PBE0-D3(BJ)//ωB97X-D3(BJ) run on gas-phase electron-impact dissociative ionization ScOCl + e⁻ → O⁺ + ScCl + 2e⁻ (remark: not checked against measurements; a ground state's spin is unsure) finished: thermochemical threshold energy at 0 K = 20.78 eV
DFT-r2SCAN run on zinc-blende AlAs, Pb_Al defect (remark: this charge state isn't settled) finished: distance from the Pb atom to its nearest neighbour, As (charge 0) = 2.72 Å, displacement of the Pb atom from the lattice site (charge 0) = 0.01 Å
B3LYP-D4/C-PCM with 12 explicit outer waters run on [CuF4(H2O)]²⁻ in aqueous solution, square pyramidal, doublet finished: mean bond length from Cu to F = 1.946 Å, mean bond length from Cu to water = 2.344 Å, number of hydrogen bonds donated to the outer waters = 2, number of hydrogen bonds accepted from the outer waters = 10
rev-vdW-DF2 with HSE06 band edges run on As2Se3 (C2/m, monoclinic), C_Se defect, on the 4i site with 3 As neighbours at a mean 2.64 Å, with the pure elements as reservoirs (remark: a lower state may be missing; not checked against measurements) finished: formation energy with Fermi level in mid gap = 3.77 eV, most stable charge with Fermi level in mid gap = -2 e
PBE0-D3(BJ)//ωB97X-D3(BJ) run on polar dissociation of an isolated In(SH)3 molecule to In(SH)2⁺ and SH⁻ by electron impact (remark: not checked against measurements) finished: thermochemical threshold energy at 0 K = 7.99 eV
rev-vdW-DF2//r²SCAN+rVV10 run on Cl adsorbed on clean Pt(111), coverage 11.2 nm⁻², removal of one surface atom as PtCl4(g), 0.80 nm² cell (remark: not checked against measurements; a rebuilt layer, which a real surface needn't reach; an upper bound) finished: removal energy (at the easiest site found, with any ligands taken from the surface) = 2.58 eV
ωB97X-D3(BJ) run on gaseous AlCl2Br⁻, doublet, anion of: bromodichloroaluminium finished: Hirshfeld charge on the Al atom = 0.09 e, Hirshfeld charge on each Cl atom = -0.36 e, Hirshfeld charge on the Br atom = -0.37 e, Hirshfeld spin population on the Al atom = 0.75, Hirshfeld spin population on each Cl atom = 0.08, Hirshfeld spin population on the Br atom = 0.09
HSE06-D3(BJ)//r²SCAN+rVV10 run on α-cristobalite SiO2(101) surface with 4.9 single silanols/nm², etch step (*O)HfF3 + HCl(g) → *OH + HfClF3(g) (HCl breaking the last Hf-O back bond; once the site has reacted with 2 HF; Hf in place of the reacting Si atom; the site also has a dative bond to *OH), 1.63 nm² cell (remark: r2SCAN+rVV10 missed its lab check on barriers; a higher saddle may lie on the way; the products lie above the transition state; the reference surface relaxed to a lower form; the saddle covers only a later part of the step) finished: activation barrier (from the adsorbed state) = 0.61 eV, transition-state energy (relative to the separated reactants) = 0.35 eV, overall barrier (largest rise from any state to a later one, desorption included) = 1.45 eV